Calculated properties

compound & space group & functional & V/N [Å³/atom] \\
\hline
cubic ordered Mg0.25Cd1.75Si & P-43m & SCAN & 21.5 \\
tetragonal AlCu3Sc2Se8Si & P-4 & PET-OMat-S (machine-learned potential) & 24.4 \\